Computed values

According to r2SCAN, cubic GaSb (space group F-43m) (relaxed (111)[11-2] shear, constant hydrostatic P = 4 GPa, stress and strain measured from the pressurized state) has an enthalpy per atom relative to the unsheared state at a shear strain of 21% of 83.5 meV per atom, an enthalpy per atom relative to the unsheared state at a shear strain of 24.5% of 105.8 meV per atom, an enthalpy per atom relative to the unsheared state at a shear strain of 26.3% of 117.7 meV per atom, an enthalpy per atom relative to the unsheared state at a shear strain of 28% of 128.5 meV per atom, an enthalpy per atom relative to the unsheared state at a shear strain of 29.8% of 139.8 meV per atom and an enthalpy per atom relative to the unsheared state at a shear strain of 31.5% of 150.9 meV per atom.
At the r2SCAN level, cubic ZrN (space group Fm-3m) (uniaxial tension along [111] superimposed on a constant hydrostatic pressure of 8 GPa, other stress components relaxed, stress and strain relative to the hydrostatic state) shows an enthalpy change ΔH at a tensile strain of 15% of 267.0 meV per atom, an enthalpy change ΔH at a tensile strain of 17.5% of 360.2 meV per atom and an enthalpy change ΔH at a tensile strain of 20% of 465.7 meV per atom.
At the r2SCAN level, Al3Sc (space group Pm-3m) (L12 structure, under a constant hydrostatic pressure of 8 GPa, in shear on (111) along [11-2], other stresses relaxed, stress and strain counted from the hydrostatic state) shows an enthalpy per atom relative to the unsheared state at a shear strain of 1.4% of 1.0 meV per atom, an enthalpy per atom relative to the unsheared state at a shear strain of 3.5% of 5.9 meV per atom, an enthalpy per atom relative to the unsheared state at a shear strain of 7% of 22.3 meV per atom, an enthalpy per atom relative to the unsheared state at a shear strain of 10.5% of 46.6 meV per atom, an enthalpy per atom relative to the unsheared state at a shear strain of 14% of 75.4 meV per atom and an enthalpy per atom relative to the unsheared state at a shear strain of 17.5% of 105.5 meV per atom.